PBE predicts that Fe5Sb4 (P63/mmc) has a mass per unit volume of 8.46 g/cm3, an E_compound − E_competing phases of 78 meV per atom, an E_coh of 3.86 eV atom⁻¹ and an electronic density of states at the Fermi level N(E_F) of 0.95 per eV per atom.
r2SCAN+rVV10 predicts that Ba2Te3Cl (Cmmm) has a mass per unit volume of 5.20 g/cm3 and an E_coh of 3.96 eV atom⁻¹.